Simulation summary

Mg6ZnO7 in R-3m
functional: PBE
electron effective mass: 0.42 electron masses